harmonic transition-state theory on RPBE//rev-vdW-DF2 run on reaction CH₄* → CH₃* + H* on Al-terminated Al₃Ta(110) precovered with 8.6 CH₃ per nm², slab area 1.4 × 10⁻¹⁴ cm² per cell (remark: the layer has a lower arrangement that the search missed; the layer rearranges into a higher form than its reference, and a lower one may exist) finished: log10(k1/s⁻¹), forward step, T = 200 °C = -23.5, log10(k1/s⁻¹), forward step, T = 300 °C = -17.7, log10(k1/s⁻¹), forward step, T = 400 °C = -13.7, log10(sr) at 300 °C, with sr the reactive sticking coefficient without blocking by the layer = -30.9
harmonic transition-state theory on optB88-vdW//rev-vdW-DF2 run on the reaction MoBr4* → MoBr3* + Br* on Mo(110) precovered with 14.3 Zn per nm², 1.12 nm² cell (remark: the same calculation in rev-vdW-DF2 missed its lab check on clean surfaces' barriers; may be too fast, as any rise to the separated fragments isn't counted) finished: log10(k1/s⁻¹), forward step, T = 200 °C = 7.8, log10(k1/s⁻¹), forward step, T = 300 °C = 8.8, log10(k1/s⁻¹), forward step, T = 400 °C = 9.4, log10 γ at 300 °C, γ = reaction probability per gas-surface collision = 0.0
harmonic transition-state theory on rev-vdW-DF2 run on reaction Al(CH3CH(CH2)CH3)(Cp)* → Al(Cp)* + CH3CH(CH2)CH3* on Al-terminated γ-TiAl(110) (remark: this method missed its lab check on barriers; no saddle, as the path falls straight to the products) finished: log10(k1/s⁻¹), forward step, T = 200 °C = 10.6, log10(k1/s⁻¹), forward step, T = 300 °C = 10.9, log10(k1/s⁻¹), forward step, T = 400 °C = 11.1, log10(k_rev/s⁻¹) at 300 °C, per site at unit coverages = 10.2
harmonic transition-state theory on optB88-vdW//rev-vdW-DF2 run on decomposition of chemisorbed or physisorbed CH₃C(CH₂)NH to surface-bound CH₂C(CH₂)NH and H on Hf/N-terminated HfN(100) (remark: the same calculation in rev-vdW-DF2 missed its lab check on barriers) finished: log10(k1/s⁻¹), forward step, T = 200 °C = 2.0, log10(k1/s⁻¹), forward step, T = 300 °C = 3.7, log10(k1/s⁻¹), forward step, T = 400 °C = 5.0, log10(k_rev/s⁻¹) at 300 °C, per site at unit coverages = 1.4
harmonic transition-state theory on optB88-vdW//rev-vdW-DF2 run on IrH(CO)₄(ads) → Ir(CO)₄(ads) + H(ads) on Ir(111) at a CO precoverage of 5.8 nm⁻², slab area 1.03 × 10⁻¹⁴ cm² per cell (remark: the same calculation in rev-vdW-DF2 missed its lab check on clean surfaces' barriers; the layer rearranges into a higher form than its reference, and a lower one may exist; an adsorbed state may be short-lived; it may split as it lands; only an estimate, as no saddle converged; may be too fast, as any rise to the separated fragments isn't counted) finished: log10(k1/s⁻¹), forward step, T = 200 °C = 11.7, log10(k1/s⁻¹), forward step, T = 300 °C = 12.0, log10(k1/s⁻¹), forward step, T = 400 °C = 12.2
harmonic transition-state theory on rev-vdW-DF2 run on RhCl(PF₃)₂(ads) → Rh(PF₃)₂(ads) + Cl(ads) on Rh(211) at a CO precoverage of 7.3 nm⁻², slab area 1.78 × 10⁻¹⁴ cm² per cell (remark: this method missed its lab check on clean surfaces' barriers; it may split as it lands; may be too fast, as any rise to the separated fragments isn't counted) finished: log10(k1/s⁻¹), forward step, T = 200 °C = 10.8, log10(k1/s⁻¹), forward step, T = 300 °C = 11.1, log10(k1/s⁻¹), forward step, T = 400 °C = 11.3
harmonic transition-state theory on optB88-vdW//rev-vdW-DF2 run on reaction Al(N(CH3)2)3* → Al(N(CH3)2)2* + N(CH3)2* on Al-terminated RuAl(100) precovered with 1.9 acac per nm², 1.61 nm² cell, acac: acetylacetonate (remark: the same calculation in rev-vdW-DF2 missed its lab check on clean surfaces' barriers; the barrier may be far too high, as the path may not begin at the reactant's lowest pose; the layer rearranges into a higher form than its reference, and a lower one may exist; may be too fast, as any rise to the separated fragments isn't counted) finished: log10(k1/s⁻¹), forward step, T = 200 °C = 3.2, log10(k1/s⁻¹), forward step, T = 300 °C = 5.1, log10(k1/s⁻¹), forward step, T = 400 °C = 6.4, log10(sr) at 300 °C, with sr the reactive sticking coefficient without blocking by the layer = 0.0
harmonic transition-state theory on optB88-vdW//rev-vdW-DF2 run on reaction cyclo[C(CH)CCHCHCH]* → cyclo[C(CH)CCCHCH]* + H* on Al-terminated Ni₂Al₃(10-11) (remark: the same calculation in rev-vdW-DF2 missed its lab check on barriers) finished: log10(k1/s⁻¹), forward step, T = 200 °C = 1.0, log10(k1/s⁻¹), forward step, T = 300 °C = 3.1, log10(k1/s⁻¹), forward step, T = 400 °C = 4.6, log10(k_rev/s⁻¹) at 300 °C, per site at unit coverages = 2.1
harmonic transition-state theory on RPBE//rev-vdW-DF2 run on the reaction CH3CH2OH* → CH2CH2OH* + H* on Ru(0001) precovered with 1.9 chd per nm², 1.59 nm² cell, chd: 1,3-cyclohexadiene (remark: the reactant is unbound in this method, so this means little) finished: log10(k1/s⁻¹), forward step, T = 200 °C = 1.5, log10(k1/s⁻¹), forward step, T = 300 °C = 3.4, log10(k1/s⁻¹), forward step, T = 400 °C = 4.7
harmonic transition-state theory on rev-vdW-DF2 run on decomposition of chemisorbed or physisorbed TiCl₂ to surface-bound TiCl and Cl on Si/Ti-terminated Ti₅Si₃(0001) (remark: this method missed its lab check on barriers; the program warned about an electronic state) finished: log10(k1/s⁻¹), forward step, T = 200 °C = 9.0, log10(k1/s⁻¹), forward step, T = 300 °C = 9.6, log10(k1/s⁻¹), forward step, T = 400 °C = 10.1, log10(k_rev/s⁻¹) at 300 °C, per site at unit coverages = 5.6
harmonic transition-state theory on RPBE//rev-vdW-DF2 run on the reaction CH2CCC* → CHCCC* + H* on Sc/Si-terminated ScSi(010) (axes c < a < b) finished: log10(k1/s⁻¹), forward step, T = 200 °C = 2.4, log10(k1/s⁻¹), forward step, T = 300 °C = 4.3, log10(k1/s⁻¹), forward step, T = 400 °C = 5.6, log10(k_rev/s⁻¹) at 300 °C, per site at unit coverages = 6.0
harmonic transition-state theory on rev-vdW-DF2 run on reaction Cu(hfac)(vtms)* → Cu(CF3C(O)CC(CF3)O)(vtms)* + H* on Al-terminated θ-CuAl2(001) precovered with 1.6 CH3CH(CH2)CH3 per nm², 1.83 nm² cell, hfac: hexafluoroacetylacetonate, vtms: vinyltrimethylsilane, SiC5H12 (remark: this method missed its lab check on clean surfaces' barriers; the layer has a lower arrangement that the search missed; may be too fast, as any rise to the separated fragments isn't counted) finished: log10(k1/s⁻¹), forward step, T = 200 °C = -10.2, log10(k1/s⁻¹), forward step, T = 300 °C = -6.1, log10(k1/s⁻¹), forward step, T = 400 °C = -3.2, log10(sr) at 300 °C, with sr the reactive sticking coefficient without blocking by the layer = 0.0